## Ga<sub>3</sub>AlN<sub>2</sub>As<sub>2</sub> in #6
RPA@r2SCAN results
ΔE<sub>f</sub>: -0.39 eV/atom

## NiCuAl4 in C2/m
DFT-LDA results
ΔE<sub>f</sub>: -0.22 eV/atom

## BiSbSe<sub>2</sub>Te in #166
r2SCAN+D3(BJ) results
ΔE<sub>f</sub>: -0.27 eV/atom

## MnFe3Te4 in P-42m
r²SCAN results
remark: doubtful
ΔE<sub>f</sub>: -0.14 eV/atom

## Hf<sub>2</sub>ZrTiN<sub>4</sub> in #47
r2SCAN+rVV10 results
remark: doubtful: it includes the strain energy of another functional's geometry
ΔE<sub>f</sub>: -2.04 eV/atom

## Sr<sub>3</sub>Ge<sub>2</sub>O<sub>7</sub> in #139
LAK results
remark: doubtful: it includes the strain energy of another functional's geometry
ΔE<sub>f</sub>: -2.60 eV/atom

## Nb4SiC5 in R3m
optB88-vdW results
remark: doubtful: it includes the strain energy of another functional's geometry
ΔE<sub>f</sub>: 0.33 eV/atom

## Ti<sub>2</sub>Ni<sub>7</sub> in #69
DFT-LDA results
remark: doubtful: it includes the strain energy of another functional's geometry
ΔE<sub>f</sub>: -0.35 eV/atom

## ThCu<sub>2</sub>As<sub>2</sub> in #164
TM results
ΔE<sub>f</sub>: -0.64 eV/atom

## Pb5SnS6 in C2/m
MACE-MPA-0 (machine-learned potential) results
ΔE<sub>f</sub>: -0.52 eV/atom

## Ge<sub>2</sub>Cd<sub>2</sub>STe<sub>3</sub> in #123
GGA-PBEsol results
ΔE<sub>f</sub>: -0.20 eV/atom

## LaOH in #216
PBEsol+D3(BJ) results
ΔE<sub>f</sub>: -2.27 eV/atom

## MoNbV<sub>2</sub>C<sub>3</sub> in #160
r²SCAN results
ΔE<sub>f</sub>: -0.45 eV/atom

## monoclinic AsFCl2 in Cm, No. 8
HSE06+D3(BJ) results
remark: doubtful: it includes the strain energy of another functional's geometry
ΔE<sub>f</sub>: -1.21 eV/atom

## monoclinic Ba2TeSeS2 in Pm, No. 6
rev-vdW-DF2 results
ΔE<sub>f</sub>: -1.44 eV/atom

## Fe2P-type Pt<sub>2</sub>Ge
HSE results
ΔE<sub>f</sub>: -0.54 eV/atom

## HgInBr4 in P-1
HSE06+D3(BJ) results
remark: doubtful: it includes the strain energy of another functional's geometry
ΔE<sub>f</sub>: -0.95 eV/atom

## Cd<sub>2</sub>Zn<sub>2</sub>Hg<sub>2</sub>S<sub>3</sub>Se<sub>3</sub> in #1, P1 configuration, 50% heteroatomic pairs
GGA-PBEsol results
ΔE<sub>f</sub>: -0.48 eV/atom

## HfPt2Se6 in C2/m
DFT-LDA results
remark: doubtful: it includes the strain energy of another functional's geometry
ΔE<sub>f</sub>: -0.62 eV/atom

## Sc<sub>2</sub>Ag<sub>2</sub>Cu<sub>2</sub>InSn in #115
r2SCAN+SOC results
ΔE<sub>f</sub>: -0.32 eV/atom

## Be<sub>2</sub>CuScTe<sub>4</sub> in #39
SevenNet-0+D3(BJ) (machine-learned potential) results
ΔE<sub>f</sub>: -0.41 eV/atom

## Ti<sub>5</sub>Ge<sub>3</sub>O in #193
MACE-MPA-0 (machine-learned potential) results
ΔE<sub>f</sub>: -1.17 eV/atom

## PdS2I6 in P-1
PET-MAD-S 1.6 (machine-learned potential) results
remark: doubtful: it includes the strain energy of another functional's geometry
ΔE<sub>f</sub>: -0.19 eV/atom

## cadmium zirconate (CdZrO<sub>3</sub>) in #167
r²SCAN results
ΔE<sub>f</sub>: -2.74 eV/atom